DFT results

glassy As2Se3, one HF molecule, at the bottleneck of one simulation cell, centered 2.24 Å from the nearest atom of the unperturbed glass, shortest guest–host contact H···Se 2.04 Å
functional: PBE0-D3(BJ) on r2SCAN+rVV10 geometries
remark: not checked against measurements; a learned potential made the glass; a lower path may be missing
bottleneck energy of the easiest permeation path through the glass, relative to the permeant in vacuum: 0.34 eV
overall diffusion barrier along the optimal minimum-energy path (MEP) through the glass, referenced to the lowest-energy site: 0.81 eV

glassy Ga2O3, one Ne atom, at one cell's bottleneck, in a ring of 6 Ga and 6 O atoms, centred 0.73 Å from the nearest atom of the undisturbed glass, closest contact Ne to Ga 2.31 Å
functional: r2SCAN on r2SCAN+rVV10 geometries
remark: not checked against measurements; a learned potential made the glass; bonds of the glass change; the barrier is only a lower bound for its path; one of the path's saddles is unconfirmed, so the barrier may be too low; a lower path may be missing
bottleneck energy of the easiest permeation path through the glass, relative to the permeant in vacuum: 3.05 eV
overall diffusion barrier along the optimal minimum-energy path (MEP) through the glass, referenced to the lowest-energy site: 2.79 eV

glassy Y2Si2O7, one triplet O2 molecule
functional: rev-vdW-DF2 on r2SCAN+rVV10 geometries
remark: not checked against measurements; a learned potential made the glass; the search can miss sites where the gas takes an electron or reacts; in some cells a lower path may be missing, or what the saddle joins is unconfirmed, or the barrier is only a lower bound for its path, or the gas is partly an ion, which semilocal DFT favours, or some of the gas's spin passes to the glass, or one of the path's saddles is unconfirmed, so the barrier may be too low, or the top is approximate, as no saddle converged
gas permeation barrier, taken as the maximum insertion energy along the easiest path through the glass with respect to the free gas (median of 5 supercells): 2.69 eV
median diffusion activation energy ED (5 cells, maximum along the most favourable pathway through the glass, measured from the most stable site): 2.33 eV

glassy GeS2, one Ne atom, at one cell's bottleneck, in a ring of 9 Ge and 9 S atoms, centred 2.63 Å from the nearest atom of the undisturbed glass, closest contact Ne to S 2.94 Å
functional: r2SCAN on r2SCAN+rVV10 geometries
remark: not checked against measurements; a learned potential made the glass
bottleneck energy of the easiest permeation path through the glass, relative to the permeant in vacuum: 0.18 eV
overall diffusion barrier along the optimal minimum-energy path (MEP) through the glass, referenced to the lowest-energy site: 0.22 eV

standard-density a-SiO2 network prepared by the bond-switch technique, one Xe atom
functional: r2SCAN+rVV10
remark: not checked against measurements; the glass is a bond-switching model
gas permeation barrier, taken as the maximum insertion energy along the easiest path through the glass with respect to the free gas (median of 5 supercells): 2.48 eV
median ZPE-corrected permeation barrier over 5 cells, from the free gas to the highest point of the easiest path through the amorphous network: 2.49 eV
median diffusion activation energy ED (5 cells, maximum along the most favourable pathway through the glass, measured from the most stable site): 2.65 eV
migration energy Em including zero-point energy (highest point of the easiest path across the glass, relative to the most stable site, 5-cell median): 2.67 eV

methylated silica glass (SiCOH) with equal numbers of methyl groups and Si atoms (simulation cell Si22C22O33H66), one Kr atom
functional: r2SCAN on r2SCAN+rVV10 geometries
remark: not checked against measurements; the glass is a bond-switching model; in some cells the gas only turns or shifts at the saddle, or the top is approximate, as no saddle converged, or what the saddle joins is unconfirmed, or the barrier is only a lower bound for its path, or one of the path's saddles is unconfirmed, so the barrier may be too low
gas permeation barrier, taken as the maximum insertion energy along the easiest path through the glass with respect to the free gas (median of 5 supercells): 0.58 eV
median diffusion activation energy ED (5 cells, maximum along the most favourable pathway through the glass, measured from the most stable site): 0.59 eV

glassy TiSi2O6, one H2O molecule, at one cell's bottleneck, in a ring of 4 Ti, 6 Si and 10 O atoms, centred 2.05 Å from the nearest atom of the undisturbed glass, closest contact H to O 1.82 Å
functional: rev-vdW-DF2 on r2SCAN+rVV10 geometries
remark: not checked against measurements; a learned potential made the glass; a lower path may be missing
bottleneck energy of the easiest permeation path through the glass, relative to the permeant in vacuum: 0.25 eV
overall diffusion barrier along the optimal minimum-energy path (MEP) through the glass, referenced to the lowest-energy site: 1.17 eV

glassy GeSe, one H2O molecule
functional: rev-vdW-DF2 on r2SCAN+rVV10 geometries
remark: not checked against measurements; a learned potential made the glass; in some cells a lower path may be missing, or what the saddle joins is unconfirmed, or the barrier is only a lower bound for its path
gas permeation barrier, taken as the maximum insertion energy along the easiest path through the glass with respect to the free gas (median of 5 supercells): 0.78 eV
median diffusion activation energy ED (5 cells, maximum along the most favourable pathway through the glass, measured from the most stable site): 1.13 eV